PBEsol at r²SCAN's lattice run on α-quartz SiO2 (P3221), C on Si's site next to interstitial O, charge +1, C1 symmetry finished: interatomic distance d_C–O from the defect C, averaged over 3 adjacent O atoms = 1.290 Å, O–O bond length at the defect = 1.335 Å
r²SCAN run on amorphous InGaZnO4, O atom (bonded to 1 In and 2 Ga; 2.98 Å from the defect) at an O vacancy (charge +2; the missing O was bonded to 1 In, 1 Ga and 2 Zn; nearest metals Zn at 2.2 Å, Zn at 2.4 Å, In at 2.4 Å, Ga at 3.0 Å and In at 3.6 Å) (remark: not checked against measurements; a learned potential made the glass; includes a lasting rearrangement of the glass; without the cell's charged background, about 0.2 eV higher per unit of positive charge; with the core hole its sign may differ) finished: initial-state chemical shift of the O 1s binding energy from its mean in the defect-free film = 0.34 eV, initial-state O 1s core-level shift (CLS) from the same atom's binding energy in the pristine structure = 0.09 eV